{"formula": "carbon-depositing step CH2C* → CH2* + C* on the (321) face of molybdenum", "xc": "RPBE//rev-vdW-DF2", "activation barrier from the adsorbed reactant [eV]": 1.03}
{"formula": "loss of one O atom from adsorbed RuO3 to the Ru(0001) surface, leaving RuO2* and O*, at a CO precoverage of 7.9 per nm²", "case": "slab area 1.02 × 10⁻¹⁴ cm² per cell", "xc": "rev-vdW-DF2", "remark": "this method missed its lab check on clean surfaces' barriers", "activation barrier from the adsorbed reactant [eV]": 0.02, "reverse activation barrier from the separately adsorbed products [eV]": 0.97, "energy of the transition state less that on the clean surface, both relative to the gas [eV]": 0.63}